We ran ωB97M-V//r2SCAN+rVV10 on the reaction [C2H3O2]* + Ru(tmm)(CO)3 → [C2H3O2]Ru(tmm)(CO)2* + CO (Ru(tmm)(CO)3 = tricarbonyl(trimethylenemethane)ruthenium) at a full inhibitor layer of acetic acid (bound by AcOH + OH* → C2H3O2* + H2O; 3.9 per nm²), less one molecule per cell, on amorphous Ta₂O₅ with 4.7 OH per 100 Å² of surface (1.27 nm² surface unit cell) (remark: not checked against measurements; from a constrained structure, not a true saddle; one patch of a glass that a learned potential made; the slab has a lower form) and found that its energy of the transition state with respect to the separated reactants is 0.70 eV and its ΔE‡ (from the adsorbed state) is 1.91 eV.
We ran HSE06 on r2SCAN geometries on an O atom (bonded to 1 In and 3 Zn at 1.94 to 2.37 Å) in amorphous mixed oxide of indium, gallium and zinc in the atomic proportions 1:2:1 (pristine, quenched model 2) (remark: such values missed their lab check; a learned potential made the glass) and found that its NQCC C_Q for ¹⁷O is -3.07 MHz.